formula  symmetry  functional  result
SnAs  C2/m  DFT (r2SCAN)  mass per unit volume 5.53 g/cm^3; formation energy with respect to competing phases -19 meV atom⁻¹; crystal binding energy relative to isolated atoms 3.14 eV atom⁻¹
Bi₃K  Pm-3m  r2SCAN+rVV10  mass per unit volume 8.82 g/cm^3; formation energy with respect to competing phases 118 meV atom⁻¹; crystal binding energy relative to isolated atoms 2.29 eV atom⁻¹; D(E_F) 0.64 per eV per atom
CoNi₂Si₆  Immm  DFT (r2SCAN)  mass per unit volume 5.01 g/cm^3; formation energy with respect to competing phases -16 meV atom⁻¹; crystal binding energy relative to isolated atoms 5.09 eV atom⁻¹; D(E_F) 0.12 per eV per atom
quaternary Heusler VMnCoAl  F-43m  DFT (r2SCAN)  mass per unit volume 6.92 g/cm^3; formation energy with respect to competing phases 91 meV atom⁻¹; crystal binding energy relative to isolated atoms 4.36 eV atom⁻¹
Cu₅IrPdTe₇  R3m  r2SCAN+rVV10  mass per unit volume 8.73 g/cm^3; formation energy with respect to competing phases 119 meV atom⁻¹; crystal binding energy relative to isolated atoms 3.66 eV atom⁻¹; D(E_F) 0.47 per eV per atom
Cu4Sn11Te13  P-3m1  DFT (r2SCAN)  mass per unit volume 6.49 g/cm^3; crystal binding energy relative to isolated atoms 3.07 eV atom⁻¹
S₃SbSc  P2₁/m  r2SCAN+rVV10  mass per unit volume 3.42 g/cm^3; crystal binding energy relative to isolated atoms 4.46 eV atom⁻¹
LuNi2Cu2Be  Cmmm  DFT (PBEsol)  mass per unit volume 9.31 g/cm^3; formation energy with respect to competing phases 57 meV atom⁻¹; D(E_F) 0.52 per eV per atom